* monoclinic ZrO2 (P21/c), N on O's site next to Nb on Zr's site, in its lowest form at each charge: HSE (remark: the supercell may bias an open shell's anisotropy; not checked against measurements) lowest eigenvalue of the elastic dipole tensor in charge state -1, with the Fermi level at the VBM (positive for lattice expansion) -2.0 eV, intermediate principal value of the elastic dipole tensor (positive = expansive) for charge state -1, Fermi level at the VBM -2.0 eV, P1 in the -1 charge state for EF = Ev (elastic dipole principal values ordered P1 ≥ P2 ≥ P3, positive for dilatation of the crystal) 2.3 eV
* polar orthorhombic hafnium(IV) oxide (Pca21, #29), nearest-neighbor C_O–La_Hf pair, most stable geometry for each charge state: HSE (remark: the supercell may bias an open shell's anisotropy; not checked against measurements) P_min (q = 0), lowest principal value of the elastic dipole tensor Pij (P > 0 for expansion) 16.0 eV, intermediate eigenvalue of the elastic dipole tensor in charge state 0 (positive for lattice expansion) 20.6 eV, elastic dipole tensor, max. principal value (q = 0, > 0 for expansion) 33.6 eV